## Ti2Pt3Zn2 in #166, (0001)-oriented surface, 6.6 Å thick
DFT (PBEsol) results
surface formation energy: 1.05 J m⁻²